Computed values

| Crystal | System | Functional | Remark | Minimum recoil kinetic energy needed to escape the surface [eV] | Ratio of threshold recoil energy to frozen-atom removal energy |
|---|---|---|---|---|---|
| clean Si(100)-p(2×2) buckled-dimer surface after addition of 5.1 HF per nm² | recoil ejection of SiF2 from the surface, entire SiF2 fragment knocked perpendicularly away from the surface, initially held by 2 Si–Si bonds with its Si atom 1.37 Å lower than the highest atom, lateral cell area 1.18 nm², 0 K | r2SCAN molecular dynamics | this method missed its lab check on differences between elements' cohesive energies; the threshold for a recoil of one of its atoms alone could be quite different | 5.47 | 1.52 |